The band of the C-C stretch of CH bonded to two C and Hf (the lower in wavenumber of 2 such; one mode per cell) at the reacting site before the step O-H* + O-Hf(C5H5)(NMe2)2* → (O)2Hf(C5H5)(NMe2)* + HNMe2 (earlier: HfCp(NMe2)3 binds at O-H and loses NMe2 as HNMe2) on amorphous SiO2 surface model (OH coverage = 4.1 nm⁻²) (cell area 1.5 nm²) was studied in DFT (PBEsol) (remark: such values missed their lab check in r2SCAN+rVV10; one small patch, and a learned potential made the glass), where its ω_harm equals 1135 1/cm.